Calculated properties

Formula; Symmetry; System; Functional; Remark; Highest local vibrational mode (LVM) frequency with only this atom allowed to move [cm-1]; ν̃_E (intermediate-stiffness axis, all other atoms fixed) [cm-1]; ν̃_E (softest axis, all other atoms fixed) [cm-1]
4H-carborundum; P6₃mc, no. 186; C_Si-C_Si pair, 4H polytype, charge +2, C1 symmetry, atom: the defect's C with the shorter distance to its nearest C, with 4 C as neighbours; DFT-r2SCAN; "the structure may be metastable in r2SCAN; the structure changed as it relaxed; further local modes may be missing"; 869; 728; 473